First-principles data

With LAK on r²SCAN geometries, we obtain for a metal with a share of the trapped electrons at an O vacancy (charge 0) in amorphous InGaZnO4 (cooled at 3 K/ps) (remark: such values missed their lab check; a learned potential made the glass) an average magnitude of C_Q(⁷¹Ga) over 20 such Ga sites of 22.1 MHz, a lowest gallium-71 quadrupolar coupling magnitude C_Q across 20 sites where the atom is gallium of 9.7 MHz, a largest magnitude of the ⁷¹Ga quadrupole coupling constant C_Q over 20 sites where the metal is Ga of 49.2 MHz and a 1σ variability of the ⁷¹Ga QCC magnitude (C_Q) among 20 Ga sites of 9.1 MHz. With LAK on r²SCAN geometries, we obtain for the nearest metal to an H on metal at an O vacancy holding one H (charge -1; with two electrons trapped on metals) in amorphous ternary oxide containing indium and gallium in a mole ratio of 1 to 1 (remark: such values missed their lab check; a learned potential made the glass; some sites may ionize in a larger cell; some sites aren't minima in HSE06; some sites include a lasting rearrangement of the glass; most sites are probably less stable than at charge +1) an average magnitude of C_Q(⁷¹Ga) over 18 such Ga sites of 20.0 MHz, a lowest gallium-71 quadrupolar coupling magnitude C_Q across 18 sites where the atom is gallium of 8.8 MHz, a largest magnitude of the ⁷¹Ga quadrupole coupling constant C_Q over 18 sites where the metal is Ga of 33.8 MHz, a 1σ variability of the ⁷¹Ga QCC magnitude (C_Q) among 18 Ga sites of 7.9 MHz, a mean absolute quadrupolar coupling constant C_Q (e²qQ/h) of ⁷¹Ga over the 14 sites with 3 O and 1 H neighbours of 20.8 MHz and a mean absolute quadrupolar coupling constant C_Q (e²qQ/h) of ⁷¹Ga over the 4 sites with 4 O and 1 H neighbours of 17.1 MHz. Calculations on the nearest metal to an H on metal at interstitial H (charge -1) in amorphous ternary oxide containing gallium and zinc in a mole ratio of 1 to 1 with HSE06 on r²SCAN geometries (remark: such values missed their lab check; a learned potential made the glass; some sites include a lasting rearrangement of the glass; most sites probably have a lower form) yield an average magnitude of C_Q(⁷¹Ga) over 9 such Ga sites of 26.8 MHz, a lowest gallium-71 quadrupolar coupling magnitude C_Q across 9 sites where the atom is gallium of 13.6 MHz, a largest magnitude of the ⁷¹Ga quadrupole coupling constant C_Q over 9 sites where the metal is Ga of 39.2 MHz and a 1σ variability of the ⁷¹Ga QCC magnitude (C_Q) among 9 Ga sites of 10.2 MHz.